amorphous SiO2 with 4.1 OH per nm², band of the twist of CH2 bonded to two C (mixed with the C-C stretch of CH2 bonded to C and N; rock of CH2 bonded to C and N; the lower in wavenumber of 2 such; one mode per cell) at the reacting site after the step O-H* + SiMe3(NC4H8) → O-SiMe2(NC4H8)* + CH4, 1.5 nm² cell by r2SCAN+rVV10 (remark: not checked against measurements; one small patch, and a learned potential made the glass; the product may have lower forms) => infrared intensity (per cell, field normal to the surface) 0.7 km/mol
amorphous InGaZnO4 surface carrying 6.9 × 10¹⁴ OH/cm², band of the Ga-O stretch of OH bonded to Ga (mixed with the bend of OH bonded to two Zn; the lower in wavenumber of 2 such; 2 modes per cell) at the reacting site before the step O-H* + HfCl4 → O-HfCl3* + HCl, simulation cell of 1.2 nm² by PBEsol (remark: not checked against measurements; one small patch, and a learned potential made the glass; rough, from few k-points) => infrared intensity (per cell, summed over both in-plane directions) 44 km/mol
(111) surface of silicon covered by hydrogen atoms, band of the Ge-H stretch of GeH bonded to three Si (2 modes per cell) at the reacting site before the step H* + H* → H2(g) (at two neighbouring top atoms (Ge-H and Ge-H)), simulation cell of 1.2 nm² by r2SCAN+rVV10 (remark: not checked against measurements) => infrared intensity (per cell, field normal to the surface) 49 km/mol
bare Ru(0001) surface, band of the rock of CH3 bonded to C (mixed with the twist of CH2 bonded to C and S; the higher in wavenumber of 2 such; one mode per cell) at the reacting site after the step EtSH → SEt* + H* (EtSH dissociates at a bond to H), simulation cell of 1.0 nm² by r2SCAN+rVV10 (remark: not checked against measurements; the product may have lower forms) => infrared intensity (per cell, field normal to the surface) 0.3 km/mol
β-Si3N4(0001) functionalized with NH2 at 6.0/nm² and NH at 6.0/nm², band of the N-H stretch of hydrogen-bonded NH bonded to two Si (the higher in wavenumber of 2 such; one mode per cell) at the reacting site after the step N-H* + SiHCl3 → N-SiHCl2* + HCl, simulation cell of 1.5 nm² by rev-vdW-DF2 (remark: not checked against measurements; the product may have lower forms) => infrared intensity (per cell, field normal to the surface) 25 km/mol
m-HfO2(001), aminated, with bridging NH2 and bridging OH densities of 3.8 and 3.8 per nm² respectively, band of the scissor of NH2 bonded to two Hf (one mode per cell) at the reacting site after the step N-H* + MoO2Cl2 → N-MoO2Cl* + HCl, simulation cell of 1.1 nm² by r2SCAN+rVV10 (remark: not checked against measurements; the product may have lower forms) => infrared intensity (per cell, field normal to the surface) 13 km/mol